Computed values

[r2SCAN] Li2CdSb (space group Fm-3m): average Bader volume per Li atom = 3.7 Å³, average Bader volume per Cd atom = 28.1 Å³, average Bader volume per Sb atom = 41.9 Å³
[r²SCAN+U] monoclinic CoIn2NpO8 (space group C2/m, monoclinic): average Bader volume per Co atom = 9.0 Å³, average Bader volume per In atom = 11.8 Å³, average Bader volume per Np atom = 13.2 Å³, average Bader volume per O atom = 13.3 Å³